Simulation summary

Crystal & Space group & Method & Result \\
\hline
AlAsSeZn & Pmm2 & G₀W₀@r²SCAN (with r²SCAN's spin-orbit coupling added) & calculated min. direct gap (G0W0, incl. SOC) 2.27 eV; calculated energy difference between the lowest direct and fundamental quasiparticle gaps (G₀W₀ including spin–orbit coupling) 0.00 eV \\
Au$_2$HgSSnTe$_3$ & Cm & HSE06 & calculated electronic band gap 0.48 eV \\
AlSiTe & R$\bar{3}$m & an optimally tuned hybrid (PBE-based) & tuned fraction of short-range exact exchange 20.9 %; mean-square spread of the Wannier orbital chosen for optimal tuning 2.35 Å² \\
N$_2$PrZr & R$\bar{3}$m & r2SCAN & ΔH$_f$ -1.74 eV/atom \\